Simulation summary

compound; case; theory; remark; segregation energy from a substitutional site in bulk Si (negative if bound) [eV]
B substituting for Si at the Σ3 (111)[1-10] symmetric tilt grain boundary in diamond-cubic Si; substituting on the most open Si site, charge 0, one solute atom per 1.16 nm²; r²SCAN; "not checked against measurements; a carrier is delocalized, so it depends on the cell's size"; 0.03